half-Heusler TaRuSb was studied in MPB, on r2SCAN with the gap of HSE06 (remark: the shortest wavelength that was tried), where its shortest wavelength at which a waveguide's dispersion is anomalous equals 1057 nm.

Within r2SCAN+U, Cd2 Cu3 Mg3 O24 Pb1 V6 [P1] is found to have an energy of formation of -2.1 eV per atom.

Within r2SCANh, Ba4 Nb2 O12 W1 [R-3m] (remark: without LO-TO splitting) is found to have a top optical phonon of 872 cm⁻¹.

Within r2SCAN+rVV10, the (100) surface of Pd3Te4 [C2/m] is found to have a work function of 5.0 eV.